{"compound": "cubic Sc2O3", "space_group": "Ia-3", "system": "interstitial Zn", "method": "r²SCAN with HSE06 band edges", "remark": "further charges may be stable", "transition level ε(2+/0) measured from the VBM [eV]": 4.38, "transition level ε(2+/0) measured down from the CBM [eV]": 1.31, "transition level ε(0/2-) measured from the VBM [eV]": 5.19, "transition level ε(0/2-) measured down from the CBM [eV]": 0.51}
{"compound": "TlAlGeS3", "space_group": "P2_1/m", "system": "Mn incorporated on the Ge sublattice", "method": "r²SCAN with HSE06 band edges", "remark": "further charges may be stable", "FWHM at room temperature of the luminescence from hole capture by a centre of charge -2 [eV]": 0.32}